First-principles data

r²SCAN+rVV10 gives initially bare tetragonal SrTiO3(001), SrO-ended, after adsorbing 0.8 HCl per nm² (1.21 nm² cell) a mean Bader charge before the modification (surface Sr bonded to 1 Cl of the added atoms) of 1.61 e, a mean Bader charge after the modification (surface Sr bonded to 1 Cl of the added atoms) of 1.62 e, a mean length of the intact back bonds to O before the modification (surface Sr bonded to 1 Cl of the added atoms) of 2.674 Å and a mean length of the intact back bonds to O after the modification (surface Sr bonded to 1 Cl of the added atoms) of 2.732 Å.

r²SCAN+rVV10 gives fluorinated α-Al2O3(0001), with 15.3 bridging F per nm², after adsorbing 5.8 HF per nm² (1.37 nm² cell) (remark: a rebuilt layer, which a real surface needn't reach) a mean Bader charge before the modification (lifted surface O bonded to 3 H of the added atoms) of -1.73 e and a mean Bader charge after the modification (lifted surface O bonded to 3 H of the added atoms) of -1.21 e.